{"compound": "Hf4In3", "space_group": "P6/mmm", "method": "r2SCAN meta-GGA", "remark": "metallic, and in good metals electrons carry most of the heat", "bulk over shear modulus": 1.41, "longitudinal sound speed [km/s]": 4.33, "transverse sound speed [km/s]": 2.61, "mean sound speed [km/s]": 2.89, "Debye temperature [K]": 309, "minimum lattice thermal conductivity [W/(m K)]": 0.69}
{"compound": "Mg4PdAu2", "space_group": "R-3m", "method": "r2SCAN meta-GGA", "remark": "metallic, and in good metals electrons carry most of the heat", "bulk over shear modulus": 2.22, "longitudinal sound speed [km/s]": 4.06, "transverse sound speed [km/s]": 2.15, "mean sound speed [km/s]": 2.41, "Debye temperature [K]": 271, "minimum lattice thermal conductivity [W/(m K)]": 0.66}
{"compound": "Zr3GeP", "space_group": "Cmcm", "method": "r2SCAN meta-GGA", "remark": "metallic, and in good metals electrons carry most of the heat", "bulk over shear modulus": 2.26, "longitudinal sound speed [km/s]": 5.64, "transverse sound speed [km/s]": 2.98, "mean sound speed [km/s]": 3.33, "Debye temperature [K]": 364, "minimum lattice thermal conductivity [W/(m K)]": 0.87}
{"compound": "Ba3MnGe2O8", "space_group": "P-3m1", "method": "r2SCAN+U", "bulk over shear modulus": 1.99, "longitudinal sound speed [km/s]": 5.18, "transverse sound speed [km/s]": 2.84, "mean sound speed [km/s]": 3.17, "Debye temperature [K]": 380, "minimum lattice thermal conductivity [W/(m K)]": 0.98}
{"compound": "ScZrAl2", "space_group": "Pmmm", "method": "r2SCAN meta-GGA", "remark": "metallic, and in good metals electrons carry most of the heat", "bulk over shear modulus": 1.65, "longitudinal sound speed [km/s]": 6.40, "transverse sound speed [km/s]": 3.71, "mean sound speed [km/s]": 4.11, "Debye temperature [K]": 457, "minimum lattice thermal conductivity [W/(m K)]": 1.1}
{"compound": "Mg5AuGa4", "space_group": "P4/mmm", "method": "r2SCAN meta-GGA", "remark": "metallic, and in good metals electrons carry most of the heat", "bulk over shear modulus": 4.48, "longitudinal sound speed [km/s]": 3.78, "transverse sound speed [km/s]": 1.57, "mean sound speed [km/s]": 1.77, "Debye temperature [K]": 200, "minimum lattice thermal conductivity [W/(m K)]": 0.55}
{"compound": "FeIn(AsO4)2", "space_group": "I-4m2", "method": "r2SCAN+U", "bulk over shear modulus": 2.51, "longitudinal sound speed [km/s]": 6.75, "transverse sound speed [km/s]": 3.44, "mean sound speed [km/s]": 3.86, "Debye temperature [K]": 510, "minimum lattice thermal conductivity [W/(m K)]": 1.5}
{"compound": "Zn2Te3O8", "space_group": "C2/c", "method": "r2SCAN meta-GGA", "bulk over shear modulus": 2.26, "longitudinal sound speed [km/s]": 3.67, "transverse sound speed [km/s]": 1.94, "mean sound speed [km/s]": 2.16, "Debye temperature [K]": 262, "minimum lattice thermal conductivity [W/(m K)]": 0.70}
{"compound": "MgHfIrIn", "space_group": "P4mm", "method": "r2SCAN meta-GGA", "bulk over shear modulus": 1.63, "longitudinal sound speed [km/s]": 3.75, "transverse sound speed [km/s]": 2.18, "mean sound speed [km/s]": 2.42, "Debye temperature [K]": 271, "minimum lattice thermal conductivity [W/(m K)]": 0.64}
{"compound": "Ti5Co7", "space_group": "P-3m1", "method": "r2SCAN meta-GGA", "remark": "metallic, and in good metals electrons carry most of the heat", "bulk over shear modulus": 3.25, "longitudinal sound speed [km/s]": 5.72, "transverse sound speed [km/s]": 2.67, "mean sound speed [km/s]": 3.01, "Debye temperature [K]": 382, "minimum lattice thermal conductivity [W/(m K)]": 1.1}
{"compound": "Zn3Mn3O8", "space_group": "C2/m", "method": "r2SCAN+U", "bulk over shear modulus": 2.69, "longitudinal sound speed [km/s]": 6.94, "transverse sound speed [km/s]": 3.46, "mean sound speed [km/s]": 3.89, "Debye temperature [K]": 527, "minimum lattice thermal conductivity [W/(m K)]": 1.6}
{"compound": "Ir3AuBi8", "space_group": "R-3", "method": "r2SCAN+rVV10", "remark": "metallic, and in good metals electrons carry most of the heat", "bulk over shear modulus": 3.50, "longitudinal sound speed [km/s]": 3.13, "transverse sound speed [km/s]": 1.43, "mean sound speed [km/s]": 1.61, "Debye temperature [K]": 163, "minimum lattice thermal conductivity [W/(m K)]": 0.39}
{"compound": "Y2MgGa2", "space_group": "P4/mbm", "method": "r2SCAN meta-GGA", "remark": "metallic, and in good metals electrons carry most of the heat", "bulk over shear modulus": 1.47, "longitudinal sound speed [km/s]": 5.12, "transverse sound speed [km/s]": 3.05, "mean sound speed [km/s]": 3.38, "Debye temperature [K]": 352, "minimum lattice thermal conductivity [W/(m K)]": 0.77}
{"compound": "Ag4Au", "space_group": "C2/m", "method": "r2SCAN meta-GGA", "remark": "metallic, and in good metals electrons carry most of the heat", "bulk over shear modulus": 3.69, "longitudinal sound speed [km/s]": 3.56, "transverse sound speed [km/s]": 1.59, "mean sound speed [km/s]": 1.79, "Debye temperature [K]": 206, "minimum lattice thermal conductivity [W/(m K)]": 0.56}
{"compound": "BaZn2O3", "space_group": "Immm", "method": "r2SCAN meta-GGA", "bulk over shear modulus": 2.30, "longitudinal sound speed [km/s]": 5.54, "transverse sound speed [km/s]": 2.91, "mean sound speed [km/s]": 3.25, "Debye temperature [K]": 409, "minimum lattice thermal conductivity [W/(m K)]": 1.1}
{"compound": "Nb2Cr2C3", "space_group": "C2/m", "method": "r2SCAN meta-GGA", "remark": "metallic, and in good metals electrons carry most of the heat", "bulk over shear modulus": 1.50, "longitudinal sound speed [km/s]": 7.88, "transverse sound speed [km/s]": 4.68, "mean sound speed [km/s]": 5.18, "Debye temperature [K]": 691, "minimum lattice thermal conductivity [W/(m K)]": 1.9}